Simulation summary

We ran r²SCAN with HSE06 band edges on a vacancy on the P sublattice (VP) in rhombohedral ZnYPO (R-3m) (at the allowed chemical potentials that minimize its formation energy) and found that its charge-state +1 formation energy (EF at the VB maximum) is 0.67 eV, its charge-state 0 formation energy (EF at the VB maximum) is 2.01 eV, its charge-state -2 formation energy (EF at the VB maximum) is 4.55 eV and its charge-state -3 formation energy (EF at the VB maximum) is 5.96 eV.
When a H interstitial (H_i) in tetragonal Cu2BiLaO2S2 (P4mm) (at the allowed chemical potentials that minimize its formation energy) is calculated with r²SCAN with HSE06 band edges, the charge-state +1 formation energy (EF at the VB maximum) is 0.47 eV, the charge-state 0 formation energy (EF at the VB maximum) is 1.88 eV and the charge-state -1 formation energy (EF at the VB maximum) is 3.44 eV.
We ran r²SCAN+rVV10 with HSE06 band edges on a vacancy on the Al sublattice (VAl) in monoclinic Al2K3As3 (P21/m) (at the allowed chemical potentials that minimize its formation energy) (remark: further charges may be stable) and found that its charge-state +1 formation energy (EF at the VB maximum) is 1.26 eV, its charge-state -1 formation energy (EF at the VB maximum) is 2.50 eV, its charge-state -2 formation energy (EF at the VB maximum) is 3.56 eV and its charge-state -3 formation energy (EF at the VB maximum) is 5.10 eV.
We ran r²SCAN+rVV10 with HSE06 band edges on a H interstitial (H_i) in monoclinic BiSb7Te12 (C2/m) (at the allowed chemical potentials that minimize its formation energy) and found that its charge-state +1 formation energy (EF at the VB maximum) is 1.51 eV and its charge-state -1 formation energy (EF at the VB maximum) is 2.20 eV.